{"formula": "GeO4Si", "sg": "No. 113", "xc": "r²SCAN", "reciprocal of the direction-averaged inverse hole effective mass [m0]": 1.286}
{"formula": "BrClP2Zr2", "case": "2D sheet, -2% in-plane biaxial strain", "xc": "optB88-vdW", "calculated bandgap energy [eV]": 0.00}
{"formula": "N7NbZr6", "sg": "No. 166", "case": "-1.5% isotropic strain within the (0001) plane", "xc": "PBEsol", "perpendicular strain ε⊥ along the (0001) normal [%]": 1.367}
{"formula": "tungsten ditelluride", "case": "2D sheet, -3% uniaxial strain along the shortest lattice vector", "xc": "PBEsol", "calculated minimum direct band gap [eV]": 1.363}